compound & case & functional & remark & result \\
\hline
otherwise clean Si(001)-(2×1) surface & reaction GeH3* → GeH2* + H* (decomposition of an adsorbed fragment; the group's H moves to a surface Si atom that is bonded to its site, and its Ge atom bonds to a surface Si atom that is bonded to its site) at neighbouring atoms of two dimers in one row (Si-GeH3 and Si-H), surface cell area 2.36 nm² & transition-state theory on HSE06-D3(BJ)//r²SCAN+rVV10 & r2SCAN+rVV10 missed its lab check on barriers; a state with two lone dangling bonds may have a lower, spin-polarized form; the path was followed in a higher electronic state & log10 of the rate constant of crossing the barrier in s⁻¹ (400 °C) 8.8; log10 of the rate constant of crossing the barrier in s⁻¹ (600 °C) 9.6; log10 of the rate constant of crossing the barrier in s⁻¹ (800 °C) 10.1; log10 of the rate constant of crossing the barrier in s⁻¹ (1000 °C) 10.4 \\
otherwise clean Si(001)-2×1 with one Ge atom at the nearest like top-layer site not bonded to the site & reaction SiH2Cl* → SiH2* + Cl* (decomposition of an adsorbed fragment; the group's Cl moves to a surface Si atom that is three or more bonds from its site, and its Si atom bonds to a surface Si atom that is two bonds from its site) at the two atoms of one dimer (Si-SiH2Cl and Si-Cl), surface cell area 2.36 nm² & transition-state theory on RPBE//r²SCAN+rVV10 & r2SCAN+rVV10 missed its lab check on barriers; the path was followed in a higher electronic state & log10 of the rate constant of crossing the barrier in s⁻¹ (400 °C) 5.1; log10 of the rate constant of crossing the barrier in s⁻¹ (600 °C) 6.7; log10 of the rate constant of crossing the barrier in s⁻¹ (800 °C) 7.7; log10 of the rate constant of crossing the barrier in s⁻¹ (1000 °C) 8.4 \\
amorphous SiO$_{2}$ with an OH coverage of 4.1 nm⁻² & etch step (*O)2SiF(OH) + HF(g) + HF(g) → (*O)SiF2(OH) + *OH + HF(g) (HF breaking the Si-O back bond, with a second HF as the proton's relay), Si site with initial d(Si–F) = 1.59 Å and d(Si–O) = 1.59, 1.61, 1.63 Å, 1.45 nm² supercell & transition-state theory on HSE06-D3(BJ)//r²SCAN+rVV10 & r2SCAN+rVV10 missed its lab check on barriers; one patch of a glass that a learned potential made; one site of one small amorphous model; the reference surface relaxed to a lower form; the surface is metastable, as it has a lower form & log10 of the rate constant of crossing the barrier in s⁻¹ (from the adsorbed state, 25 °C) -3.6; log10 of the rate constant of crossing the barrier in s⁻¹ (from the adsorbed state, 250 °C) 2.8; log10 of the rate constant of crossing the barrier in s⁻¹ (from the adsorbed state, 600 °C) 6.1 \\